Calculated properties

formula; system; method; remark; activation energy offset from ruthenium self-diffusion by vacancy hopping (migration energy difference minus vacancy binding energy) [eV]
Pd_Ru substitutional defect in amorphous Ru50Ti50; mean over sites; r²SCAN; "this method missed its lab check; a learned potential made the glass; sites were chosen for an easy hop of the host's atom"; -0.35
Hf_Ru substitutional defect in amorphous Ru50Ta50; mean over sites; RPBE on r2SCAN geometries; "the same calculation in r2SCAN missed its lab check; a learned potential made the glass; only 1 site gave a value; sites were chosen for an easy hop of the host's atom"; -0.82
Hf_Ru substitutional defect in amorphous Ru50Zr50; mean over sites; PBEsol on r2SCAN geometries; "the same calculation in r2SCAN missed its lab check; a learned potential made the glass; some hops differ from the host atom's; only 2 sites gave a value; sites were chosen for an easy hop of the host's atom"; -0.02